[r2SCAN] orthorhombic NPtTa3 (Cmcm, orthorhombic): interband ε2 at 0.5 eV = 80, interband ε2 at 0.75 eV = 59, interband ε2 at 1 eV = 40, interband ε2 at 1.25 eV = 34, interband ε2 at 1.5 eV = 29, interband ε2 at 2 eV = 25
[r2SCAN] tetragonal DyIrSi3 (I4mm, tetragonal): interband ε2 at 0.5 eV = 26, interband ε2 at 0.75 eV = 26, interband ε2 at 1 eV = 35, interband ε2 at 1.25 eV = 24, interband ε2 at 1.5 eV = 24, interband ε2 at 2 eV = 24
[r2SCAN] triclinic As2Ba2Ir2N (P-1, triclinic): interband ε2 at 0.5 eV = 38, interband ε2 at 0.75 eV = 26, interband ε2 at 1 eV = 21, interband ε2 at 1.25 eV = 14, interband ε2 at 1.5 eV = 12, interband ε2 at 2 eV = 9.0
[r2SCAN] tetragonal Ag3Pd4 (I4/mmm, tetragonal): interband ε2 at 0.5 eV = 47, interband ε2 at 0.75 eV = 40, interband ε2 at 1 eV = 30, interband ε2 at 1.25 eV = 24, interband ε2 at 1.5 eV = 21, interband ε2 at 2 eV = 17
[r2SCAN] orthorhombic CuGeTi (Pnma, orthorhombic): interband ε2 at 3 eV = 15, interband ε2 at 5 eV = 10
[r2SCAN] Hf2Pt9Ga (P4/mmm): interband ε2 at 0.5 eV = 19, interband ε2 at 0.75 eV = 25, interband ε2 at 1 eV = 27, interband ε2 at 1.25 eV = 19, interband ε2 at 1.5 eV = 23, interband ε2 at 2 eV = 34
[r2SCAN+rVV10] La4AsPS2 (P2/m): interband ε2 at 0.5 eV = 3.3, interband ε2 at 0.75 eV = 1.1, interband ε2 at 1 eV = 0.50, interband ε2 at 1.25 eV = 0.29, interband ε2 at 1.5 eV = 0.25, interband ε2 at 2 eV = 0.87
[r2SCAN] tetragonal AgAu3Ga4Y2 (P-4m2, tetragonal): interband ε2 at 3 eV = 11, interband ε2 at 5 eV = 6.8
[r2SCAN] La2PtIn3 (P63/mmc): interband ε2 at 3 eV = 11, interband ε2 at 5 eV = 8.6
[r2SCAN] tetragonal Ag3Al4Ba2Zn (P-4m2, tetragonal): interband ε2 at 0.5 eV = 49, interband ε2 at 0.75 eV = 36, interband ε2 at 1 eV = 33, interband ε2 at 1.25 eV = 27, interband ε2 at 1.5 eV = 23, interband ε2 at 2 eV = 15
[r2SCAN] orthorhombic Al3GeY2 (Pmm2, orthorhombic): interband ε2 at 0.5 eV = 25, interband ε2 at 0.75 eV = 13, interband ε2 at 1 eV = 12, interband ε2 at 1.25 eV = 17, interband ε2 at 1.5 eV = 27, interband ε2 at 2 eV = 22
[r2SCAN] tetragonal Ba2BiGe3Pt4 (P-4m2, tetragonal): interband ε2 at 3 eV = 8.1, interband ε2 at 5 eV = 7.8
[r2SCAN] FeIrGa (P-62m): interband ε2 at 0.5 eV = 38, interband ε2 at 0.75 eV = 39, interband ε2 at 1 eV = 38, interband ε2 at 1.25 eV = 30, interband ε2 at 1.5 eV = 32, interband ε2 at 2 eV = 25
[r2SCAN] tetragonal Ga2Rh3W (P4/mmm, tetragonal): interband ε2 at 0.5 eV = 25, interband ε2 at 0.75 eV = 32, interband ε2 at 1 eV = 32, interband ε2 at 1.25 eV = 34, interband ε2 at 1.5 eV = 32, interband ε2 at 2 eV = 26
[r2SCAN+rVV10] monoclinic La4SSe2Si (P2/m, monoclinic): interband ε2 at 3 eV = 5.5, interband ε2 at 5 eV = 6.9
[r2SCAN] monoclinic PdPt2Sr2 (C2/c, monoclinic): interband ε2 at 3 eV = 9.8, interband ε2 at 5 eV = 6.3